Q: What does one-shot HSE06 on r2SCAN+rVV10 orbitals and geometries give for a free-standing (100) slab of monoclinic (P21/c) Hf0.5Zr0.5O2 with 6 cation layers (alternating Hf and Zr planes, 1 HF adsorbed per 27 Å² cell on each surface) (remark: not checked against measurements; sensitive to the arrangement of H; the k-mesh can miss a band edge)?
A: The ionization energy averaged over both surfaces is 9.06 eV, the electron affinity averaged over both surfaces is 3.46 eV and the calculated bandgap energy (counting any surface states) is 5.60 eV.

Task: estimate the r2SCAN+rVV10 result for a freestanding ZrO2 membrane with (101) faces and 10 cation layers, derived from the tetragonal P42/nmc polymorph (hkl relative to a 3.6 Å × 3.6 Å × 5.2 Å cell, unpassivated) (remark: the same calculation in HSE06 missed its lab check; the k-mesh can miss a band edge).
Answer: depth of the bulk valence band maximum below the average of the two surface vacuum levels 7.55 eV

Task: estimate the one-shot HSE06 on r2SCAN+rVV10 orbitals and geometries result for a free-standing (101) slab of monoclinic (P21/c) HfO2 with 5 cation layers (no adsorbates) (remark: this method missed its lab check; the k-mesh can miss a band edge).
Answer: IP (bulk VBM, higher-vacuum-level side) 8.14 eV and bulk-based ionization potential (IP) of the surface with lower E_vac 7.42 eV